Computed values

Calculations on Na2PtH8 [C2/m] with r²SCAN yield an electron effective mass of 0.50 electron masses.
Calculations on Cu3PtSc4 [P4/mmm, No. 123] with r²SCAN yield an interband ε2 (3 eV) of 5.9 and an interband ε2 (5 eV) of 10.
With HSE, we obtain for TlTcH2Cl8 [C2/m] a calculated least direct gap of 0.79 eV.
Calculations on Ga2TeSeS [Cc, No. 9] with r²SCAN+rVV10 shifted to the HSE06 gap yield a refractive index at long wavelengths of 2.63, an electronic permittivity of 6.89, a refractive index at 589 nm of 2.85, a birefringence at long wavelengths of 0.064, a birefringence at 589 nm of 0.098 and an onset of direct absorption at 1 per μm of 2.70 eV.
Calculations on Rb2LiCeI6 [Fm-3m] with r²SCAN+U yield an electron density of states mass of 15 m_e, an effective density of conduction states at 300 K of 1.5e+21 per cm³, a distance to the next conduction band of its spin of 0.00 eV, a distance to the conduction bottom of the other spin of 0.91 eV, a hole density of states mass of 20 m_e and an effective density of valence states at 300 K of 2.2e+21 per cm³.
With r²SCAN, we obtain for Ni3S [C2/m, No. 12] a bulk modulus of 152 GPa.
With r²SCAN+rVV10 shifted to the HSE06 gap, we obtain for GaInS3 [C2/m, No. 12] a refractive index at 589 nm (at 11° from a) of 2.55, a refractive index at 589 nm (along b) of 2.71 and a refractive index at 589 nm (at 15° from c) of 2.79.
Calculations on cubic Zn-Cl boracite (zinc chloroborate) with r²SCAN yield an electrons per atom (filled shells, Zn 3d) of 10, a band centre from the valence band top (filled shells, Zn 3d) of -4.03 eV, an electrons per atom (filled shells, B 2p) of 1.0, a band centre from the valence band top (filled shells, B 2p) of -5.60 eV, an electrons per atom (filled shells, O 2p) of 5.0 and a band centre from the valence band top (filled shells, O 2p) of -3.41 eV.
Calculations on Mn2CuTlCl6 [C2/c, No. 15] with r²SCAN+U+rVV10 yield a mean Bader basin volume (Tl) of 29.7 Å³, a mean Bader basin volume (Cu) of 14.3 Å³, a mean Bader basin volume (Mn) of 14.3 Å³ and a mean Bader basin volume (Cl) of 31.8 Å³.
With r²SCAN, we obtain for Ac2H2TeS [P-3m1, No. 164] an energy above hull of 7 meV/atom, a cohesive energy of 4.48 eV/atom, a density of 7.45 g/cm³ and a formation energy with spin-orbit coupling of -1.654 eV/atom.
With r²SCAN+rVV10, we obtain for Ge2SbTe4 [C2/m, No. 12] an elastic constant (C44) of 17.5 GPa, an elastic constant (C55) of 22.6 GPa, an elastic constant (C66) of 19.2 GPa, an elastic constant (C15) of 0.8 GPa, an elastic constant (C25) of -0.2 GPa and an elastic constant (C35) of 10.2 GPa.
Calculations on Mg3Ir2P2 [Cmcm] with r²SCAN yield a resistivity times mean free path along worst axis of 66.7 ×10⁻¹⁶ Ω m².
Calculations on MgSb [Pbca, No. 61] with r²SCAN+rVV10 yield a calculated band gap of 1.15 eV.
Calculations on Pu2NpTl3Te6 [C2/m, No. 12] with r²SCAN+rVV10 yield a largest spin moment within a sphere of 4.99 μB.
Calculations on Al8C3N4 [R-3m, No. 166] with r²SCAN yield an interband ε2 (0.5 eV) of 4.9, an interband ε2 (0.75 eV) of 1.9, an interband ε2 (1 eV) of 0.30, an interband ε2 (1.25 eV) of 0.09, an interband ε2 (1.5 eV) of 0.06 and an interband ε2 (2 eV) of 0.12.
With r²SCAN, we obtain for K4TlNp3O12 [Im-3m] a magnetic moment of 0.00 μB per atom.